First-principles data

crystal; space group; system; experiment; method; result
SrMgZnSi2; I-4m2, no. 119; -; -; HSE12s; lowest optical phonon at the zone centre (negative if imaginary) 93.71 cm⁻¹
Mg3AlGaS6; R3m, no. 160; -; -; r²SCAN; lowest optical phonon at the zone centre (negative if imaginary) 39.60 cm⁻¹
NiAs-type ScTe; P6_3/mmc, no. 194; biaxially strained by -1% in the (11-20) plane; -; LDA; lowest optical phonon at the zone centre (negative if imaginary) 127.3 cm⁻¹
CsPbCO3F; P-6m2; +1% biaxial strain in the (0001) plane; -; PBEsol+SOC; lowest optical phonon at the zone centre (negative if imaginary) -64.82 cm⁻¹
Ca5NbO6; C2/m; +2.4% uniaxial strain along [100]; -; r²SCAN; lowest optical phonon at the zone centre (negative if imaginary) 87.29 cm⁻¹
GeSiC; P3m1, no. 156; -1% [0001] uniaxial strain; -; MACE-MPA-0 (machine-learned potential); lowest optical phonon at the zone centre (negative if imaginary) 88.48 cm⁻¹
Sn2GeSi2; R-3m; +0.8% biaxial strain in the (0001) plane; -; PBEsol; lowest optical phonon at the zone centre (negative if imaginary) 29.92 cm⁻¹
LuInSe2; R3m, no. 160; biaxially strained by +0.5% in the (0001) plane; -; PBEsol; lowest optical phonon at the zone centre (negative if imaginary) 45.43 cm⁻¹
Zn2Y2Cu2As3P; Cm, no. 8; -; -; r²SCAN; lowest optical phonon at the zone centre (negative if imaginary) 67.76 cm⁻¹
Sc2O3; C2/m, no. 12; -; Sc2O3 (Ia-3): electronic permittivity 4 (square of refractive index), refractive index 1.91; PBEsol; "lowest optical phonon at the zone centre (negative if imaginary) 100.2 cm⁻¹; mean electronic relative permittivity 4.675; long-wavelength refractive index (mean over directions) 2.162"
Ta2V3Co; R-3m, no. 166; -; -; HSE06; lowest optical phonon at the zone centre (negative if imaginary) 135.3 cm⁻¹
rutile SnO2; -; +1.6% [110] uniaxial strain; -; rigid-ion Morse (force field); lowest optical phonon at the zone centre (negative if imaginary) 170.0 cm⁻¹
Cu2TlGaSe4; I-42m, no. 121; -; -; N12; lowest optical phonon at the zone centre (negative if imaginary) 50.54 cm⁻¹
Mn2B2Si; Cmmm; -2.4% biaxial strain in the (001) plane; -; PBEsol; lowest optical phonon at the zone centre (negative if imaginary) 190.2 cm⁻¹
BaHBrCl; Pm, no. 6; -; -; PBEsol; lowest optical phonon at the zone centre (negative if imaginary) 45.37 cm⁻¹
Na2MgGeTe4; I-42m; -; -; PET-OMAD-S (machine-learned potential); lowest optical phonon at the zone centre (negative if imaginary) 50.61 cm⁻¹